DFT results

## orthorhombic CaLaFeO4 in C2221
r²SCAN+U results
average electron effective mass: 7.70 m_0

## cubic ordered Mg0.25Cd0.75Te in P-43m
r²SCAN+rVV10 results
average electron effective mass: 0.13 m_0

## Fr3Cl2F in P-3m1
r²SCAN+rVV10 results
average electron effective mass: 0.35 m_0

## orthorhombic ordered CsI0.2Br0.8 in Immm
r²SCAN+rVV10 results
average electron effective mass: 0.38 m_0

## K2HfCl2F4 in C2/m
r²SCAN results
average electron effective mass: 6.20 m_0

## tetragonal ordered Rb1.5K0.5Te in P-4m2
r²SCAN+rVV10 results
average electron effective mass: 0.32 m_0

## CH6ClNO in Pbcm
r²SCAN+rVV10 results
average electron effective mass: 0.74 m_0

## orthorhombic LiCaPaS4 in Imma
r²SCAN+rVV10 results
average electron effective mass: 7.30 m_0

## triclinic Ag5F7 in P-1
r²SCAN results
average electron effective mass: 3.00 m_0

## Pd2PuO6 in P-31m
r²SCAN results
average electron effective mass: 11.00 m_0

## C6H15NO4 in C2
r²SCAN+rVV10 results
average electron effective mass: 4.80 m_0

## triclinic C16H16FN3O4 in P-1
r²SCAN+rVV10 results
average electron effective mass: 7.00 m_0

## K2TlIrBr6 in R-3
r²SCAN+rVV10 results
average electron effective mass: 0.59 m_0

## KTiF4 in Pnma
r²SCAN+U results
average electron effective mass: 29.00 m_0

## rhombohedral Zn2P2S6 in R-3
r²SCAN+rVV10 results
average electron effective mass: 0.34 m_0

## SrLaAgTe3 in P21/m
r²SCAN+rVV10 results
average electron effective mass: 0.49 m_0

## KGa3Cl8 in C2/m
r²SCAN+rVV10 results
average electron effective mass: 1.50 m_0

## orthorhombic V2O4(SO4) in Pnma
r²SCAN+rVV10 results
average electron effective mass: 1.60 m_0

## tetragonal In2Se3 in I41md
r²SCAN+rVV10 results
average electron effective mass: 0.24 m_0
observed: In2Se3 (phase not stated): electron mass 0.24 m_e

## rhombohedral K4OsO6 in R-3c
r²SCAN results
average electron effective mass: 7.90 m_0

## Na3Cr2PuS6 in C2/m
r²SCAN results
average electron effective mass: 1.50 m_0

## triclinic Dy(IO3)3·2H2O in P-1
r²SCAN+rVV10 results
average electron effective mass: 2.00 m_0

## cubic Cs2SBr6 in Fm-3m
r²SCAN+rVV10 results
average electron effective mass: 0.41 m_0

## InAlF4 in C2/m
r²SCAN+rVV10 results
average electron effective mass: 0.68 m_0